Calculated properties

We ran PET-OMat-S (machine-learned potential) on HfWTi2O8 in Pmmm and found that its lowest optical-branch frequency at the BZ center (negative for an imaginary mode) is -352.4 cm^-1.
We ran PET-OMat-S (machine-learned potential) on MgZn₄Se₃Te₂ in No. 160 and found that its lowest optical-branch frequency at the BZ center (negative for an imaginary mode) is 27.28 cm^-1.